HSE06 gives a (101) slab of Ca$_{5}$Mg$_{4}$Al (space group P4/mmm) (7.6 Å thick) (remark: doubtful) a near-Fermi-level density of states (DOS, window half-width ≈ 0.2 eV) of 0.712 states/eV per atom.
r2SCAN gives Si substituting for Ga (SiGa) in ZrAuGa (space group Pnma) (1 in every 8 substituted) a lattice constant a of 6.751 Å, a lattice parameter b of 4.054 Å, a unit-cell parameter c of 7.867 Å, an average bond length at the dopant site (9 nearest neighbors) of 2.734 Å and a relative change in mean atomic volume of -0.451 %.
PBEsol gives a (0001)-oriented film of Au$_{2}$Ag$_{3}$ (parent-cubic {111} orientation, thickness of about 12 Å, with replacement of the outermost silver by lithium) a near-Fermi-level density of states (DOS, window half-width ≈ 0.2 eV) of 0.378 states/eV per atom.
TM predicts that Cd substituting for Al (CdAl) in Cu$_{2}$ZnAlSe$_{4}$ (space group I$\bar{4}$2m) (1 in every 4 substituted) has a near-Fermi-level density of states (DOS, window half-width ≈ 0.4 eV) of 0.529 states/eV per atom.
SOGGA gives Ru$_{3}$Rh$_{3}$Co (space group R3m) a magnetization M of 0.28 μ_B/atom.
HSE06 predicts that a (10$\bar{1}$0) slab of Mg$_{3}$La$_{3}$Pd$_{2}$In (space group P$\bar{6}$2m) (19.6 Å thick) has a calculated bandgap energy of 0.00 eV.
PET-MAD-S 1.6 (machine-learned potential) gives K substituting for Ba in BaMg2Ga6 (space group Immm) (1 in 4) an energy of substitution of 1.52 eV.
HSE06 predicts that EuMgAl3 (space group F222) has a volume of 22.9 Å³/atom.